trigonal Bi1 Ga1 O6 W1 (P31c, no. 159)
functional: r2SCAN meta-GGA
energy of formation: -2.0 eV/atom

trigonal La2 Se5 Sr2 (P-3m1, no. 164)
functional: r2SCAN+rVV10
energy of formation: -2.3 eV/atom